formula & symmetry & system & method & remark & result \\
\hline
Ta₄TiS₁₀ & - & isolated sheet & DFT-PBE & - & density of electronic states g(E) within roughly 0.2 eV on either side of the Fermi level 0.663 states/eV per atom \\
GeSi2C2Sn & Cm & - & DFT-r2SCAN & - & density of electronic states g(E) within roughly 0.2 eV on either side of the Fermi level 0.050 states/eV per atom \\
Li2AgSn & F-43m & at 20 GPa & RPBE & - & density of electronic states g(E) within roughly 0.2 eV on either side of the Fermi level 0.205 states/eV per atom; average electron speed at the Fermi level 11.85 10⁵ m/s \\
LiBiS₃ & R3̄c & - & DFT-r2SCAN & - & density of electronic states g(E) within roughly 0.2 eV on either side of the Fermi level 0.924 states/eV per atom \\
In₄N₃Sb & Pmm2 & with the lattice vectors of In₄N₃As & DFT-r2SCAN & doubtful & density of electronic states g(E) within roughly 0.2 eV on either side of the Fermi level 0.127 states/eV per atom \\
Hg2SSe & R-3m & - & DFT (LDA) & - & density of electronic states g(E) within roughly 0.2 eV on either side of the Fermi level 0.429 states/eV per atom; average electron speed at the Fermi level 5.479 10⁵ m/s; modulus of rigidity (Hill average) 29.90 GPa; Young's modulus (Voigt–Reuss–Hill average) 81.22 GPa; c33 124.5 GPa; c44 39.60 GPa \\
WMoN₂ & P3̄m1 & uniaxial [11̄00] strain of -1.5% & DFT-PBE & - & density of electronic states g(E) within roughly 0.2 eV on either side of the Fermi level 0.457 states/eV per atom; average electron speed at the Fermi level 7.155 10⁵ m/s; strain energy 3.585 meV/atom; σ (uniaxial, tension positive) -7.664 GPa \\
TiMoCu₆ & Pmm2 & - & AM05 & - & density of electronic states g(E) within roughly 0.2 eV on either side of the Fermi level 0.378 states/eV per atom \\
Mo₃N₂ & R3̄m & - & LAK & - & density of electronic states g(E) within roughly 0.2 eV on either side of the Fermi level 0.640 states/eV per atom \\
TiMoCoAl5 & P4/mmm & - & DFT-PBE & - & density of electronic states g(E) within roughly 0.2 eV on either side of the Fermi level 0.727 states/eV per atom \\
Ta₂NbMoP₄ & P3m1 & biaxially strained by +4.5% in the (0001) plane & LDA (VWN) & - & density of electronic states g(E) within roughly 0.2 eV on either side of the Fermi level 0.290 states/eV per atom \\
WSnTe₄ & P3m1 & - & DFT (LDA) & - & density of electronic states g(E) within roughly 0.2 eV on either side of the Fermi level 0.678 states/eV per atom \\